Calculated properties

- CuMgO4V (space group Imma, #74): r2SCAN+U magnetization M 0.00 μB/atom
- AlFeO8V2 (space group C2/m, #12): r2SCAN+U magnetization M 0.00 μB/atom
- B6ErHoTa (space group P-6m2, #187): r2SCAN+rVV10 (remark: 4f moments left out) magnetization M 0.00 μB/atom
- Bi7C20In9Pb4TeTi8Zr28 (space group Cm, #8): r2SCAN magnetization M 0.00 μB/atom
- Cs3Sc8Hf4O8N8 (space group R32): r2SCAN+rVV10 magnetization M 0.00 μB/atom
- CdK2Te2 (space group Ibam, #72): r2SCAN+rVV10 magnetization M 0.00 μB/atom
- AuHg2Pt (space group I4/mmm, #139): r2SCAN magnetization M 0.00 μB/atom
- CaMgO6Pb2 (space group Pmn21, #31): r2SCAN magnetization M 0.00 μB/atom
- AlAs2Cs2Li (space group Pmma, #51): optB86b-vdW magnetization M 0.00 μB/atom
- BCTi2 (space group C2/m, #12): r2SCAN magnetization M 0.00 μB/atom
- Al4Ga6Mg3P16Sn3 (space group P-43n, #218): r2SCAN magnetization M 0.00 μB/atom
- Zr5Ag2Sb (space group I4/mcm): r2SCAN+rVV10 magnetization M 0.00 μB/atom